At the LDA level, a neutral vacancy on the Cl sublattice (VCl) (site 2 of 2) in Cs4HCl2Br (space group P2/m) (32-site supercell) shows a net spin magnetisation per cell of 1 Bohr magnetons and a maximum spin magnetic moment on a single atom of 0.237 Bohr magnetons.
According to vdW-DF2, AgH3NBr (010) (space group P21/m) (t_film = 5.9 Å) (remark: doubtful: it includes the strain energy of another functional's geometry) has a γ_surf of 0.16 J/m2.
According to HSE06+D3(BJ), a nanosheet of Hf3S2SeTe3 (space group P31m) (2 monolayers) (remark: doubtful: this k-mesh is coarse for a metal) has an IP of 5.02 eV.
According to GGA-PBEsol, Ru substituting for Y in 2H-YCuO2 (space group P63/mmc) (1 in 8) has a substitution energy E_sub of 8.35 eV.
At the r²SCAN level, PbSn2Te3 (100) (space group Immm) (t_film = 11.2 Å) shows a γ_surf of 0.32 J/m2.
At the MS-B86bl level, L12 YbAl3 (111) (t_film = 9.7 Å) shows a density of states N(E) averaged over approximately E_F ± 0.2 eV of 0.644 states/eV per atom.
At the r²SCAN level, a neutral Ca vacancy in perovskite CsCaH3 (space group Pm-3m) (40-atom cell) shows a net spin magnetisation per cell of 2 Bohr magnetons and a maximum spin magnetic moment on a single atom of 0.128 Bohr magnetons.
At the r²SCAN+D3(BJ) level, GaAlSe3 (space group Cmc21) shows a mass density of 4.768 g/cm3, a mean nearest-neighbor separation of 2.405 Å, an a-axis lattice constant of 3.788 Å, a lattice parameter b of 19.71 Å, a c-axis lattice parameter of 6.224 Å and a mean nearest-neighbour (NN) distance of gallium for a coordination number of 6 of 2.619 Å.
At the SG4 level, BaCu2Si (11-20) (space group P63/mmc) (t_film = 10.3 Å) shows an electron work function of 2.77 eV.
At the r²SCAN level, SrCa3Cu2Sb2 (space group P-4m2) shows a Hill shear modulus of 24.84 GPa, a Hill Young's modulus E_H of 62.40 GPa, a mixing enthalpy with respect to Fm-3m Sr2CuSb and Fm-3m Ca2CuSb of 8.581 meV/atom, a Poisson's ratio from the Hill-averaged bulk and shear moduli of 0.256, a polycrystalline longitudinal sound velocity of 4.107 km s⁻¹ and a transverse wave speed c_T in a polycrystalline solid of 2.351 km s⁻¹.
At the r²SCAN+SOC level, Ta substituting for Nb (site 1 of 2) in HfNbN2 (space group P-6m2) (1 in 12) shows a density of states N(E) averaged over approximately E_F ± 0.4 eV of 0.286 states/eV per atom.
According to GGA-PBEsol, TiRu4Ge3 (100) (space group I4/mmm) (t_film = 6.4 Å) has a density of states N(E) averaged over approximately E_F ± 0.2 eV of 0.696 states/eV per atom.
At the optB88-vdW level, Sc7SnO12 (space group C2) (far pair) shows a theoretical E_LUMO − E_HOMO of 1.817 eV.
According to HSEsol, the (001) surface of Ni5Al (space group Pmmn) (9.9 Å film) has a magnetic moment of 0.52 μB per atom.
According to HSEsol, ordered MgSe0.5Te0.5 (110) (space group P4/mmm) (t_film = 8.6 Å) has a theoretical smallest direct gap of 1.866 eV.
According to GGA-PBEsol, Cl substituting for Te (ClTe) (6-fold site) in Nb3Te4 (space group P63/m) (1 in every 16 substituted) (remark: doubtful) has a substitution energy E_sub of 0.02 eV.